First-principles data

CaCl4Mg(103) surface in I4_1/a by r2SCAN+rVV10 -> surface energy 0.41 J/m2
Sc3Fe5Co in P-3m1, (01-11) surface by r²SCAN -> surface energy 2.21 J/m2
Hf3N2Ti(013) surface in Amm2 by r²SCAN -> surface energy 2.18 J/m2
Ag2HgSnSe2S2 in C2, (100) surface by r2SCAN+rVV10 -> surface energy 0.35 J/m2
CuNa2O8S2(10-1) surface in P-1 by r2SCAN+U+rVV10 -> surface energy 0.52 J/m2
IrOSnTi6(010) surface in Pmn2_1 by GGA-PBEsol -> surface energy 1.95 J/m2
AgI (silver iodide) in P-3m1, (20-21) face by r2SCAN+rVV10 -> surface energy 0.23 J/m2
CaLu2O4(211) surface in Fd-3m by r²SCAN (remark: may be polar) -> surface energy 1.60 J/m2
RuSi2(20-1) surface in C2/m by r²SCAN -> surface energy 1.84 J/m2
FeNiP(10-10) surface in P-62m by r²SCAN -> surface energy 1.60 J/m2
Ba2GaO6Ta(11-20) surface in P-3m1 by r²SCAN (remark: may be polar) -> surface energy 2.06 J/m2
Ag2GdIr2LiO24S6(021) surface in Cc by r²SCAN (remark: perhaps lowered by a distortion) -> surface energy 0.71 J/m2